C22H14N2 [No. 14] by r²SCAN0 => calculated energy gap 3.68 eV
AlIn5As6 [No. 157] by PET-MAD-S 1.6 (machine-learned potential) => formation enthalpy -0.41 eV per atom
TaMoIr2Co4 [No. 38] by AM05 => density of states N(E) averaged over approximately EF ± 0.2 eV 0.826 states/eV per atom, spin polarization ratio near the Fermi energy 5.78 %, maximum site-projected spin moment 0.334 μB
Ge2SiN4 [No. 122], -1% strain applied along the [001] axis by evGW0@PBEsol => calculated min. direct gap 4.645 eV, median photon energy of the optical transitions 10.98 eV
Sc3Au2Al2Zn2 [No. 8] by vdW-DF3-opt2 => density of states N(E) averaged over approximately EF ± 0.2 eV 0.637 states/eV per atom
Co2PtPd8 [No. 12], with the lattice vectors of Co2PtNi8 by r2SCAN meta-GGA => magnetic moment 0.60 Bohr magnetons per atom
TbPtP [No. 216] by BEEF-vdW => calculated energy gap 0.00 eV
Pb4SbAsBr2 [No. 119] by GGA-PBEsol (remark: without LO-TO splitting) => top zone-centre optical mode 172 cm⁻¹
MgCdSn4O6 [No. 6], (001) biaxial strain, ε = +1% by HSE06+D3(BJ) => calculated min. direct gap 1.738 eV
WP2 [Cmc21] by HSEsol => density of states N(E) averaged over approximately EF ± 0.2 eV 0.122 states/eV per atom
ZrIrCo4 [No. 216] by r2SCAN meta-GGA => θD from the mean sound velocity 385.6 K
Sc2SbTe [No. 166] by GGA-PBEsol => θD from the mean sound velocity 295.3 K